Crystal	Space group	Method	Bulk modulus B0 [GPa]
IrNi2MgB	P4/mmm	PET-OMat-S (machine-learned potential)	176